First-principles data

When rhombohedral Mg<sub>2</sub>PI (R3m) is calculated with vdW-DF-cx, the m<sub>e</sub>* is 0.19 m_0. We ran PBE+U on orthorhombic magnesium cobalt tin oxide (MgCo<sub>2</sub>SnO<sub>6</sub>) (Amm2) and found that its volume is 11.6 Å3/atom. When InTiO3 (Pm-3m) is calculated with PBE, the a is 3.919 Å, the ρ is 5.813 g/cm3 and the avg. NN distance r<sub>NN</sub> is 2.122 Å. When orthorhombic SiCO<sub>4</sub> (Cmmm) is calculated with LDA, the E<sub>form</sub> is -1.34 eV per atom. When hexagonal K<sub>6</sub>CSe (P-6m2) is calculated with PBEsol (remark: doubtful), the N(E) within ~0.2 eV of E<sub>F</sub> is 0.449 states/eV per atom. In the lab, Sb2Se3 (Pnma) shows an electron mass of 2.2 m_e. When orthorhombic antimony selenide (Pnma) is calculated with PBE+D3(BJ) (remark: doubtful), the m<sub>e</sub>* is 0.17 m_0. We ran PBEsol on trigonal magnesium cadmium zinc oxide (MgCdZn<sub>2</sub>O<sub>4</sub>) (P3m1) (P3m1-ordered, unlike-pair fraction 40%) and found that its a is 3.316 Å, its c lattice constant is 10.82 Å, its ρ is 5.343 g/cm3 and its avg. NN distance r<sub>NN</sub> is 1.991 Å. When trigonal In<sub>2</sub>GaPAs<sub>2</sub> (P3m1) is calculated with RPBE (remark: without LO-TO splitting), the maximum zone-center phonon frequency (no LO-TO splitting) is 318 cm-1. When hexagonal indium gallium telluride (InGaTe<sub>2</sub>) (P6<sub>3</sub>mc) is calculated with PBE+D3(BJ), the volume is 32.6 Å3/atom. We ran PBE0 on trigonal indium gallium selenide (InGa<sub>3</sub>Se<sub>4</sub>) (P3m1) and found that its computed E<sub>g</sub> (direct) is 2.058 eV. We ran LDA on tetragonal lead zinc sulfide (PbZnS<sub>2</sub>) (I4/mcm) and found that its E<sub>form</sub> is -0.67 eV per atom. We ran r2SCAN on CdHfO3 (Cm) and found that its computed E<sub>g</sub> (direct) is 2.726 eV. When a sheet of Ga6Te3Se2S is calculated with r2SCAN, the computed E<sub>g</sub> (direct) is 1.621 eV. When RhCu3 (Cmmm) (-1.5% biaxial strain in the (001) plane) is calculated with PBE (remark: without LO-TO splitting), the maximum zone-center phonon frequency (no LO-TO splitting) is 258 cm-1. When orthorhombic tantalum arsenide (Ta<sub>3</sub>As<sub>5</sub>) (Pmmm) (pressure: 12 GPa) is calculated with PBEsol, the volume is 15.8 Å3/atom. Measurements on unstrained Lu (hcp, P63/mmc) find a = 3.5, c = 5.55 Å (298 K). Measurements on unstrained Lu (hexagonal, P63/mmc) find a density of 9.84 g/cm³ (298 K). When hcp lutetium (uniaxially strained by -0.75% along [0001]) is calculated with PBE, the a is 3.507 Å, the c lattice constant is 5.428 Å, the ρ is 10.05 g/cm3, the avg. NN distance r<sub>NN</sub> is 3.386 Å, the shortest bond length from Lu to its first coordination sphere is 3.386 Å and the distance from Lu to its farthest first-shell neighbor is 3.507 Å. We ran PBEsol on trigonal copper zinc hafnium oxide (Cu<sub>2</sub>ZnHfO<sub>4</sub>) (P-3m1) and found that its ρ is 7.275 g/cm3, its avg. NN distance r<sub>NN</sub> is 1.876 Å, its a is 3.167 Å, its c lattice constant is 11.43 Å and its average distance from the Hf site to its 6 nearest neighbors is 2.109 Å. When rhombohedral AuAg<sub>2</sub>NiIn intermetallic (R3m) is calculated with r2SCAN, the N(E) within ~0.2 eV of E<sub>F</sub> is 0.402 states/eV per atom. When trigonal manganese copper telluride (MnCuTe<sub>2</sub>) (P-3m1) (with the lattice vectors of MnFeTe<sub>2</sub>) is calculated with r2SCAN, the total magnetic moment per atom is 1.02 μB per atom. We ran PBE on L10 TiGa (P4/mmm) (+2.4% (001) biaxial strain, out-of-plane dimension fixed) and found that its N(E) within ~0.2 eV of E<sub>F</sub> is 0.797 states/eV per atom, its mean Fermi velocity ⟨v<sub>F</sub>⟩ is 3.939 10⁵ m/s, its total energy per atom referenced to zero strain is 11.97 meV atom⁻¹ and its mean in-plane stress (negative in compression) is 5.540 GPa. We ran GFN1-xTB (tight binding) on W₃ReS₈ (P6̄m2) (remark: doubtful: it relaxed to a cell whose proportions differ from the given one's by over 8%) and found that its volume is 17.2 Å3/atom. We ran PBE on cubic Si<sub>5</sub>C<sub>3</sub> (P-43m) (+1.5% equibiaxial strain in (001)) (remark: without LO-TO splitting) and found that its maximum zone-center phonon frequency (no LO-TO splitting) is 642 cm-1. When cubic hafnium tin oxide (Hf<sub>3</sub>SnO<sub>8</sub>) (P-43m) is calculated with PBE (remark: without LO-TO splitting), the maximum zone-center phonon frequency (no LO-TO splitting) is 695 cm-1. We ran PBEsol on orthorhombic magnesium zinc oxide (MgZnO<sub>2</sub>) (Pmn2<sub>1</sub>) (+1% equibiaxial strain in (001)) and found that its static k value is 7.4.